Calculated properties

amorphous In-Ga oxide (In:Ga = 1:1), O atom (neighbours Ga at 1.87 Å (which has 5 O), In at 2.09 Å (5 O), In at 2.12 Å (5 O); 2.28 Å from the defect) at an O vacancy (charge +2; the missing O was bonded to 2 In and 2 Ga; nearest metals Ga at 2.0 Å, Ga at 2.1 Å, In at 2.4 Å, In at 2.5 Å and Ga at 3.2 Å)
functional: r²SCAN with a full core hole
remark: such values missed their lab check; a learned potential made the glass
defect-induced shift of the same atom's O K-edge onset: 0.39 eV
O K-edge NEXAFS centroid shift referenced to the same atom without the defect: -0.08 eV

S penetration into Pd(111), 1.7 S atoms/nm², from the lowest-energy site within 2.15 Å below the surface to the lowest-energy site at a depth of 2.15–4.3 Å
functional: r²SCAN+rVV10 + harmonic transition-state theory on rescaled rev-vdW-DF2 geometries and vibrations
remark: not checked against measurements; a host atom moved far off its site; the saddle leads to a state with a displaced host atom
log₁₀(k/s⁻¹) at 200 °C: -5.0
log₁₀(k/s⁻¹) at 300 °C: -1.9
log₁₀(k/s⁻¹) at 400 °C: 0.3